Calculated properties

Task: estimate the DFT (PBEsol) result for rhombohedral Ag1 Ca1 Cl6 (space group No. 166).
Answer: density of states within about 0.2 eV of the Fermi energy 0.251 states/eV per atom

Task: estimate the vdW-DF-cx result for cubic Mn2 Sc1 (space group No. 227) (on the lattice of ScOs2).
Answer: density of states within about 0.2 eV of the Fermi energy 1.612 states/eV per atom, spin polarization ratio near the Fermi energy 39.62 % and largest local magnetic moment (spin contribution) 0.646 Bohr magnetons

Task: estimate the optB86b-vdW result for cubic Br3 Hg1 K1 (space group No. 221).
Answer: density of states within about 0.2 eV of the Fermi energy 0.178 states/eV per atom

Q: What does r2SCAN meta-GGA give for LiMgLa2Rh2Si4 (space group C222)?
A: The density of states within about 0.2 eV of the Fermi energy is 0.588 states/eV per atom.

Q: What does vdW-DF-cx give for monoclinic Co1 Rh1 (space group No. 12)?
A: The density of states within about 0.2 eV of the Fermi energy is 1.672 states/eV per atom, the Fermi velocity averaged over the Fermi surface is 2.741 10⁵ m/s, the spin polarization ratio near the Fermi energy is 2.94 % and the largest local magnetic moment (spin contribution) is 1.386 Bohr magnetons.

Q: What does MGGAC give for tetragonal Co5 Mo1 Pt1 Ta1 (space group No. 123)?
A: The density of states within about 0.2 eV of the Fermi energy is 0.449 states/eV per atom, the spin polarization ratio near the Fermi energy is 11.18 % and the largest local magnetic moment (spin contribution) is 0.755 Bohr magnetons.

Q: What does DFT-LDA give for TiPt3 (space group Pmmn)?
A: The density of states within about 0.2 eV of the Fermi energy is 0.444 states/eV per atom.

Q: What does SCAN give for tetragonal Au1 V1 (space group No. 123)?
A: The density of states within about 0.2 eV of the Fermi energy is 1.198 states/eV per atom and the Fermi velocity averaged over the Fermi surface is 3.474 10⁵ m/s.

Q: What does optPBE-vdW give for NbWRuNi5 (space group Pmm2)?
A: The density of states within about 0.2 eV of the Fermi energy is 1.251 states/eV per atom.

Task: estimate the OFR2 result for cubic Fe2 Re1 Si1 (space group No. 225).
Answer: density of states within about 0.2 eV of the Fermi energy 0.663 states/eV per atom, Fermi velocity averaged over the Fermi surface 3.044 10⁵ m/s, spin polarization ratio near the Fermi energy 74.15 % and largest local magnetic moment (spin contribution) 1.250 Bohr magnetons

Q: What does optPBE-vdW give for La6In2C (space group Fm-3m) (at 3 GPa)?
A: The density of states within about 0.2 eV of the Fermi energy is 1.023 states/eV per atom.

Q: What does r2SCAN meta-GGA give for tetragonal Co2 Ga3 Mn1 (space group No. 123)?
A: The density of states within about 0.2 eV of the Fermi energy is 0.401 states/eV per atom, the spin polarization ratio near the Fermi energy is -24.22 % and the largest local magnetic moment (spin contribution) is 3.299 Bohr magnetons.

Task: estimate the DFT (PBEsol) result for B2 TiRu (space group No. 221) (+1.5% uniaxial strain along [111], other dimensions held).
Answer: density of states within about 0.2 eV of the Fermi energy 0.254 states/eV per atom, Fermi velocity averaged over the Fermi surface 7.226 10⁵ m/s, E_strain 2.858 meV atom⁻¹ and σ (uniaxial, tension positive) 5.056 GPa

Task: estimate the HISS+SOC result for tetragonal Ir3 Pt1 Si4 Zr2 (space group No. 115).
Answer: density of states within about 0.2 eV of the Fermi energy 0.248 states/eV per atom

Q: What does HSE06 hybrid DFT give for orthorhombic F1 O2 Pd1 (space group No. 20) (-1.5% biaxial strain in the (010) plane)?
A: The density of states within about 0.2 eV of the Fermi energy is 0.323 states/eV per atom.

Q: What does vdW-DF2 give for hexagonal Cu1 Ni1 Sr2 (space group No. 194)?
A: The density of states within about 0.2 eV of the Fermi energy is 0.784 states/eV per atom.

Q: What does SOGGA11 give for A-type diplutonium trioxide (+2.4% uniaxial strain along [11-20]) (remark: doubtful)?
A: The density of states within about 0.2 eV of the Fermi energy is 1.817 states/eV per atom and the spin polarization ratio near the Fermi energy is 100 %.

Q: What does DFT-LDA give for orthorhombic Cr1 Ru1 V6 (space group No. 65) (at 20 GPa)?
A: The density of states within about 0.2 eV of the Fermi energy is 0.929 states/eV per atom.

Task: estimate the r2SCAN meta-GGA result for hexagonal Cu1 Si1 Ta1 (space group No. 194).
Answer: density of states within about 0.2 eV of the Fermi energy 0.281 states/eV per atom, polycrystalline shear modulus in the Voigt-Reuss-Hill approximation 103.0 GPa, E_Hill 264.2 GPa, stiffness matrix element C11 353.3 GPa, stiffness matrix element C12 158.4 GPa and stiffness matrix element C13 143.4 GPa

Q: What does DFT-LDA give for rhombohedral F6 Mo1 Tl1 (space group No. 148)?
A: The density of states within about 0.2 eV of the Fermi energy is 1.012 states/eV per atom, the spin polarization ratio near the Fermi energy is 99.69 % and the largest local magnetic moment (spin contribution) is 0.790 Bohr magnetons.

Task: estimate the DFT (PBEsol) result for tetragonal Mn2 Ni1 Pd1 (space group No. 129) (remark: not the ground state).
Answer: density of states within about 0.2 eV of the Fermi energy 0.846 states/eV per atom, spin polarization ratio near the Fermi energy 25.04 %, largest local magnetic moment (spin contribution) 3.564 Bohr magnetons, E_MCA/V (easy axis positive) 0.202 MJ/m³, orbital part of the moment on the most strongly magnetic element 0.006 Bohr magnetons and polycrystalline shear modulus in the Voigt-Reuss-Hill approximation 75.54 GPa

Task: estimate the r2SCAN meta-GGA result for rhombohedral Hg3 Se1 Sn1 Te3 (space group No. 160).
Answer: density of states within about 0.2 eV of the Fermi energy 0.360 states/eV per atom

Q: What does revTPSS give for hexagonal C2 Ga1 Ge1 Mo4 (space group No. 187)?
A: The density of states within about 0.2 eV of the Fermi energy is 0.530 states/eV per atom.

Q: What does BEEF-vdW give for tetragonal Ni1 Rh1 Sc1 Sn1 (space group No. 119) (on the lattice of ScRhPtSn) (remark: doubtful: the average over energy may be far from the value at the Fermi level itself, and can even change the other way)?
A: The density of states within about 0.2 eV of the Fermi energy is 0.815 states/eV per atom.